First-principles data

vanadium(III) oxyfluoride in Pnma, orthorhombic, (100) face, 10.5 Å thick film by DFT-r2SCAN => surface formation energy 0.85 J/m^2
MgHf2C in R-3m, (11-20) surface, 9.8 Å film by DFT (LDA) => electron work function 3.53 eV
Ti6NbBi in Amm2, orthorhombic by DFT (LDA) (remark: doubtful: it includes the strain energy of another functional's geometry) => formation energy from the elements -0.05 eV atom⁻¹
WCo2Pt in I-4m2, (100) surface, 3.7 Å film by DFT (LDA) (remark: doubtful: the result may owe much to the strain of another method's geometry) => highest spin moment of any atom 1.546 Bohr magnetons
BaCdOS, (11-20)-oriented film, ~8 Å thick, indexed on the ordered crystal's axes, outermost Ba replaced by Ca by DFT-r2SCAN => computed band-gap energy 2.65 eV
Mg3Al13 in Amm2, Mn substituting for Mg (next to 10 Al and 2 Mg), 1 in 6 by DFT-HSE06 => DOS near EF (about ±0.4 eV) 0.319 states/eV per atom, spin polarization near EF 1.06 %, net magnetic moment of the simulation cell (spin only) 3.757 Bohr magnetons, highest spin moment of any atom 4.178 Bohr magnetons
Sr3PdSn3Bi2 in P-62m, hexagonal by DFT-r2SCAN => DOS near EF (about ±0.2 eV) 0.459 states/eV per atom
Hf3ZrAl2 in P-3m1, trigonal by DFT-PBEsol => cell volume per atom 19.5 Å³ per atom
Nb6CuPb in Pm-3, cubic by HSEsol => DOS near EF (about ±0.4 eV) 0.962 states/eV per atom
Ti3Zr2C2N3 in C2/m, monoclinic, (100) face, 17.9 Å thick film by DFT-PBEsol => electron work function 3.85 eV
Fr2WOCl5 in I4mm, tetragonal, (100) face, 7.1 Å thick film by DFT-HSE06 => electron work function 4.62 eV
BaMg2Au in R3m, rhombohedral, Cd_Au, site fraction 1/8 by DFT-HSE06 (remark: doubtful) => energy of substitution 1.14 eV
SrZrPI in R3m, rhombohedral, (11-20) face, 6.0 Å thick film by rMS-RPBEl => electron work function 2.17 eV
Hg3S2Te in Cc, (010) surface, 19.4 Å film by HSEsol => computed direct band gap 0.658 eV
AcSCl in F-43m, cubic, (110) face, 22.1 Å thick film by DFT-HSE06 => computed direct band gap 4.178 eV
CrPt4Ni3 in C2/m, monoclinic by DFT-r2SCAN => DOS near EF (about ±0.4 eV) 0.966 states/eV per atom, spin polarization near EF -27.76 %, highest spin moment of any atom 2.875 Bohr magnetons
YbAl2Ge2 in P-3m1, (0001) surface, 6.7 Å film by DFT-r2SCAN => nearest-neighbor distance averaged over all atoms 2.578 Å, minimum distance between any two atoms 2.446 Å
LiBaNb2O6 in P4/mmm by PBEsol+DMFT => computed band-gap energy 0.00 eV
Zr2N in I41/amd, (001) surface, 11.9 Å film by DFT-HSE06 (remark: doubtful: it includes the strain energy of another functional's geometry) => surface formation energy 1.88 J/m^2
TaFe2Pt in I-4m2, tetragonal, (100) face, 7.4 Å thick film by HSEsol (remark: doubtful: it includes the strain energy of another functional's geometry) => surface formation energy 2.69 J/m^2
Rb2ZnGe in Cmcm, orthorhombic, neutral Zn_Ge, 32-atom supercell, referenced to the pure elements by DFT-r2SCAN => defect formation enthalpy ΔHf 1.69 eV
Mg2Cd2ZnS5 in Cm, monoclinic, Cu_Zn, site fraction 1/5 by r2SCAN+D4 (remark: doubtful: it includes the strain energy of another functional's geometry) => energy of substitution 2.07 eV
Ti2WGe2 in P4/mbm, tetragonal, neutral v_Ti, 30-atom supercell, referenced to the pure elements by PET-MAD-S 1.6 (machine-learned potential) => defect formation enthalpy ΔHf 2.46 eV
NbCuAl in I4mm, tetragonal, neutral Cu_Nb, 27-atom supercell, referenced to the pure elements by SevenNet-l3i5 (machine-learned potential) => defect formation enthalpy ΔHf 0.04 eV
Zr3Ta4C7 in C2/m, monoclinic, Ti_Zr (site 1 of 2), site fraction 1/9 by r2SCAN+SOC => DOS near EF (about ±0.4 eV) 0.261 states/eV per atom
MoPd9Ag2 in P4/mmm, tetragonal, neutral v_Pd (site 2 of 4), 24-atom supercell, referenced to the pure elements by DFT-HSE06 (remark: doubtful: it includes the strain energy of another functional's geometry) => defect formation enthalpy ΔHf 1.09 eV
CaBe2N2 in I4/mcm, (100) surface, 8.3 Å film by DFT-r2SCAN => surface formation energy 2.55 J/m^2
BaPtIn3 in P4/nmm, tetragonal, (100) face, 7.2 Å thick film by DFT-PBEsol => DOS near EF (about ±0.2 eV) 0.683 states/eV per atom
Pd2Ge in I4/mmm by DFT-r2SCAN => cell volume per atom 16.4 Å³ per atom
ZrNbSn2S8 in Pm, monoclinic, In_Sn (site 2 of 2), site fraction 1/8 by rVV10 => energy of substitution -0.09 eV
AgHg2InS4 in Cm by r2SCAN+D3(BJ)+SOC (remark: doubtful: it includes the strain energy of another functional's geometry) => formation energy from the elements -0.43 eV atom⁻¹
iron(II,III) oxide in Amm2, orthorhombic by DFT-HSE06 => DOS near EF (about ±0.4 eV) 0.148 states/eV per atom, highest spin moment of any atom 3.969 Bohr magnetons [observed: Fe3O4 (Fd-3m): ordered moment 3.7 μB (powder, for Fe, 298 K, B (octahedral) site, room temperature uncertain)]